Calculated properties

At the r2SCAN+rVV10 with HSE06 band edges level, P41212 silica (001)/R-3m NaErS2 (10-14) (remark: 4f levels left out) shows a valence band offset Ev(SiO2) − Ev(NaErS2) of -3.70 eV and a conduction band offset Ec(SiO2) − Ec(NaErS2) of 0.72 eV.